Calculated properties

compound	symmetry	case	method	calculated widest gap in the density of states around EF [eV]	calculated HOMO-LUMO gap [eV]
Bi5SbSe2Te7	P1, #1	neutral Bi_{Te} (site 6 of 7), 30-site supercell	HSE06+D3(BJ)	0.460	0.000
ZnInGaSe3Te	P1	neutral Te-on-Se antisite (site 3 of 3), 35-atom cell	DFT-PBEsol	1.015	1.015